With r2SCAN on r2SCAN+rVV10 geometries, we obtain for a free-standing (100) film of 6 cation layers cut from antipolar orthorhombic (Pbca) ZrO2 (indexed on a 10.1 × 5.3 × 5.1 Å cell, with 1 × (O replaced by 2 Cl) on each face per 27 Å² cell) (remark: not checked against measurements; the bare film is only metastable) a formation energy of the Cl-substituted slab from the clean slab and HCl with loss of H2O, per O replaced by 2 Cl (negative if favourable) of -1.446 eV.
With r2SCAN on r2SCAN+rVV10 geometries, we obtain for a free-standing (001) film of 6 cation layers cut from tetragonal (P42/nmc) HfO2 (indexed on a 3.6 × 3.6 × 5.2 Å cell, with 2 × (O replaced by NH) on each face per 25 Å² cell) (remark: not checked against measurements; the bare film is only metastable; it may have no barrier to the lower form; only metastable) a reaction energy ΔE per replacement of O with NH on the pristine film, consuming NH3 and releasing H2O (negative if favourable) of 1.133 eV.
Calculations on a Pca2_1 Hf0.5Zr0.5O2 (100) slab in vacuum (6 cation layers) (P ∥ c, alternating Hf/Zr planes, 1 O_ads (peroxo) per face per 26 Å²) with r2SCAN on r2SCAN+rVV10 geometries (remark: not checked against measurements; the bare film is only metastable) yield a ΔE per O added as peroxide (from bare film + O2, ΔE < 0 favourable) of 0.073 eV.